Computed values

crystal & space group & system & method & remark & specific surface energy [J/m^2] \\
\hline
Zn2Al3 & P-3m1 & (0001) surface, 11.5 Å film & hybrid DFT (HSE06) & doubtful: it includes the strain energy of another functional's geometry & 0.73 \\
intermetallic Sc$_4$Ag$_2$ZnGa(11$\bar{2}$0) slab & R$\bar{3}$m, no. 166 & 4.7 Å thin film & hybrid DFT (HSE06) & doubtful: it includes the strain energy of another functional's geometry & 1.33 \\